HSE06 hybrid DFT predicts that monoclinic Zr5TaRu8Ga2 (P2/m) has a computed energy gap of 0.00 eV.

HSE06 hybrid DFT predicts that a (010)-oriented monoclinic Hf5Zr2N2 surface (C2/m) (8.8 Å thick film) has a computed energy gap of 0.00 eV.

HSEsol predicts that a (010)-oriented monoclinic gallium(III) sulfide surface (Cm) (7.3 Å thick film) (remark: doubtful: the cells may differ in a second way, such as a distortion that only some of them made, so their differences needn't come from the stated change) has a computed energy gap of 3.48 eV. When bulk Ga2S3 (Cc) is measured, the band gap is 3.2 eV.

TM predicts that a (100)-oriented tetragonal SrMgHfPt2 surface (I-4m2) (8.7 Å thick film) has a computed energy gap of 0.00 eV.

N12-SX predicts that a (010)-oriented monoclinic In4GaAs3Sb2 surface (Cm) (8.7 Å thick film) has a computed energy gap of 1.51 eV.

DFT (PBEsol) gives the (110) surface of Pb2CdSSe2 (I4mm) (11.9 Å film) a computed energy gap of 0.34 eV.

PBEsol+DMFT gives a (11-20)-oriented trigonal Nb2V2CN3 surface (P3m1) (5.8 Å thick film) a computed energy gap of 0.00 eV.

vdW-DF3-opt1 predicts that a (11-20)-oriented trigonal LaAuZnAs2 surface (P3m1) (6.5 Å thick film) has a computed energy gap of 0.49 eV.

HSE06 hybrid DFT gives a (001)-oriented orthorhombic indium(I) selenide surface (Cmcm) (12.0 Å thick film) a computed energy gap of 0.00 eV.

HSE06 hybrid DFT predicts that the (11-20) surface of BaPdSbO6 (P312) (10.5 Å film) has a computed energy gap of 0.42 eV.

HSE06 hybrid DFT gives a (10-10)-oriented trigonal barium cuprate surface (P3_121) (11.4 Å thick film) a computed energy gap of 0.00 eV.

r2SCAN meta-GGA predicts that a (100)-oriented tetragonal PdZn3 surface (I4/mmm) (9.2 Å thick film) has a computed energy gap of 0.00 eV.